Calculations on an O atom (bonded to 1 Si at 1.63 Å and 1 Hf at 1.99 Å with an angle of 103°; 2.2 Å from the defect's centre; 0.5 Å into the amorphous SiO2 from the interface) at interstitial H (charge -1; 1.3 Å into the amorphous SiO2 from the interface) in a stack of layer of (001)-oriented m-HfO₂ with an amorphous SiO₂ underlayer with PBEsol ΔSCF on HSE06 geometries (remark: atoms' shifts narrowly missed their lab check; one small model of the interface; includes this model's interface dipole) yield a final-state (screening) contribution to the O 1s binding-energy shift with respect to the mean peak position inside the monoclinic HfO₂ without the defect of 0.64 eV.
Calculations on a surface O atom (bonded to 3 Zn, and to Zn of the adsorbate; 0.1 Å below the adsorbate-free surface's top heavy atom) beside the adsorbed product of the step O-ZnEt* + O3 → O-Zn(OOOEt)* (earlier: ZnEt2 binds at O-H and loses Et as C2H6) on (0001)-oriented wurtzite-phase ZnO, surface-hydroxylated to 5.6 bridging OH groups/nm² (coverage 0.92 per nm²) with r2SCAN ΔSCF on r2SCAN+rVV10 geometries (remark: its lab check passed, but had no case like this; the slab has an unscreened polarization field; the product may have lower forms) yield a final-state contribution to the O 1s core-level shift relative to the substrate peak of -0.03 eV.
With PBEsol ΔSCF on HSE06 geometries, we obtain for an O atom (bonded to 3 Al at 1.77 to 2.04 Å and 1 Zr at 2.76 Å; 2.4 Å from the defect's centre; 1.6 Å into the amorphous Al2O3 from the interface) at an O vacancy (charge +2; 0.3 Å into the amorphous Al2O3 from the interface) in a stack of a-ZrO₂ on a-Al₂O₃ (remark: atoms' shifts narrowly missed their lab check; one small model of the interface; includes a wider rearrangement of the stack; atoms move off their sites; the defect has rebonded away from its first site; includes this model's interface dipole) a core-hole relaxation contribution to the O 1s chemical shift vs. the defect-free a-ZrO₂ interior average of 0.89 eV.
Calculations on an O atom (bonded to 1 Ga at 1.87 Å, 2 Zn at 2.04 to 2.17 Å and 1 In at 2.17 Å; 3.5 Å from the defect's centre; 4.1 Å into the amorphous InGaZnO4 from the interface) at interstitial H (charge +1; 4.7 Å into the amorphous InGaZnO4 from the interface) in a stack of a-Al₂O₃ on a-InGaZnO₄ with PBEsol ΔSCF on HSE06 geometries (remark: atoms' shifts narrowly missed their lab check; one small model of the interface; includes a wider rearrangement of the stack) yield a core-hole relaxation contribution to the O 1s chemical shift vs. the defect-free a-InGaZnO₄ interior average of 0.03 eV.
With r2SCAN ΔSCF, we obtain for the magnesium–vacancy complex (Mg_Si–V_O) in quartz (silicon(IV) oxide) in P3₂21 (charge 0, atom: O with 1 Si at 1.55 Å and 1 Mg at 1.82 Å, 1.8 Å from the defect) (remark: such values missed their lab check) a final-state relaxation contribution to the O 1s BE shift from the perfect-lattice value of -0.20 eV.